crystal, space group, method, density-of-states mass of conduction electrons [mₑ], effective density of states in the conduction band at 300 K [cm⁻³], ΔE to next CB [eV], hole effective mass [mₑ], density-of-states mass m_d* for holes [mₑ], effective density of states in the valence band at 300 K [cm⁻³]
Rb3MgCd2Br9, P-3m1, r2SCAN+rVV10, 0.24, 2.9e+18, 2.76, 1.7, 6.3, 4e+20